Calculated properties

crystal  symmetry  case  theory  remark  result  experiment
SnGeSeTe  Pmc21  -  GW (G0W0 from PBE)  -  theoretical smallest direct gap 0.878 eV  -
TiO2  P6_222  -  HSE06  -  theoretical smallest direct gap 4.959 eV  TiO2 (anatase, I41/amd): smallest direct gap 3.5 eV
ZrHf3O8  P-4m2  -0.8% biaxial strain in the (110) plane  LDA  -  electron effective mass 0.82 electron masses  -
Zr2HfS6  -  2D sheet, +3% uniaxial strain in its plane, at right angles to a shortest lattice vector, other dimensions held  HSE06@PBE  -  theoretical smallest direct gap 2.311 eV  -
PbZnSe2  P4mm  -  r²SCAN  -  theoretical band gap 0.00 eV  -
Ge5C3  P-43m  -  SCAN  doubtful  shear modulus (Hill average) 94.32 GPa; Young's modulus (Hill average) 230.2 GPa; elastic constant C11 236.3 GPa; elastic constant C12 87.54 GPa; elastic constant C44 110.5 GPa; Poisson's ratio (Hill average) 0.220  -
ZrLa2PbO6  P2_1/c  -  PBEsol  -  formation energy -2.94 eV per atom  -
CoFe6Mn  P4/mmm  P4/mmm order with 0% unlike pairs  LDA  -  theoretical band gap 0.00 eV  -